DFT results

## Sc3CO2 (Immm)
DFT-r2SCAN results
γ (most stable face and termination): 1.70 J/m^2
work function of the most stable termination of the lowest-energy surface: 2.65 eV

## CsSc6Te8 (P2/m)
DFT-r2SCAN results
γ (most stable face and termination): 0.16 J/m^2
work function of the most stable termination of the lowest-energy surface: 1.22 eV

## Sr3Nb2O7 (I4/mmm)
r2SCAN+rVV10 results
γ (most stable face and termination): 0.91 J/m^2
work function of the most stable termination of the lowest-energy surface: 2.20 eV

## MoRu7 (P-6m2)
DFT-r2SCAN results
γ (most stable face and termination): 2.62 J/m^2
work function of the most stable termination of the lowest-energy surface: 4.66 eV

## Hf8ON2 (C2/m)
DFT-r2SCAN results
γ (most stable face and termination): 1.58 J/m^2
work function of the most stable termination of the lowest-energy surface: 3.67 eV

## Ba5Nb6O18 (P4/mmm)
DFT-r2SCAN results
γ (most stable face and termination): 0.55 J/m^2
work function of the most stable termination of the lowest-energy surface: 1.54 eV

## La11Cr4ThN20 (P4)
DFT-r2SCAN results
γ (most stable face and termination): 1.10 J/m^2
work function of the most stable termination of the lowest-energy surface: 1.39 eV

## BaY2Sc29S32 (P4/mmm)
DFT-r2SCAN results
γ (most stable face and termination): 0.58 J/m^2

## BaSc2RuGe (P4/nmm)
DFT-r2SCAN results
γ (most stable face and termination): 0.26 J/m^2
work function of the most stable termination of the lowest-energy surface: 1.86 eV

## Y3Si4 (Cmcm)
DFT-r2SCAN results
γ (most stable face and termination): 0.93 J/m^2
exposed Si fraction on the most stable surface (top view): 65 %

## YThN2 (R-3m)
DFT-r2SCAN results
γ (most stable face and termination): 1.15 J/m^2
work function of the most stable termination of the lowest-energy surface: 1.95 eV

## BaTi15C12O6 (C2/m)
DFT-r2SCAN results
γ (most stable face and termination): 0.24 J/m^2